Calculated properties

YFe2O4 in P2/m, Ni substituting for Fe, 1 in 8 by HSE06 (remark: doubtful: the cell's symmetry or starting geometry may have kept it from a lower structure) -> computed largest E_g near the Fermi energy 0.568 eV, computed gap between the highest occupied and lowest unoccupied levels 0.392 eV, net spin magnetization integrated over the cell 4 Bohr magnetons
BaLaSb in I4/mmm, N_i^0, 30-atom host supercell by PBEsol -> DOS near E_F (about ±0.4 eV) 1.011 states/eV per atom
Hg2ZnSTe2 in I-4m2, (100) surface plane, 10.9-Å-thick slab by HSE06 -> ionization potential 5.48 eV
Cu2GeTe3 in Fdd2, neutral Cu vacancy (site 2 of 3), 24-atom cell by HSE03 -> DOS near E_F (about ±0.4 eV) 0.260 states/eV per atom
Zn7S2Se5 in Cm, neutral Se vacancy (site 5 of 5), 42-atom cell, from the pure elements by WC (remark: doubtful: it includes the strain energy of another functional's geometry) -> formation energy E_f 3.41 eV
θ-tantalum mononitride, vanadium substitutional on Ta, 1-in-18 replacement by r2SCAN -> substitutional energy 0.20 eV
ordered Sr0.5Ca0.5SeS in Pnc2 by SevenNet-l3i5 (machine-learned potential) -> Hill-averaged shear modulus G_H 23.05 GPa, Young's modulus E in the Hill approximation 58.78 GPa, max. Γ phonon freq. (computed cell) 353.8 1/cm, alloy formation enthalpy from the P4/nbm parent compounds SrCaSe4 and SrCaS4 14.59 meV/atom, Hill-averaged Poisson ratio 0.275, isotropic aggregate V_P 4.332 km/s
Sb3AsS6 in Pmc21, sheet, 2 layers by HSE06+D3(BJ) -> computed smallest direct gap 1.620 eV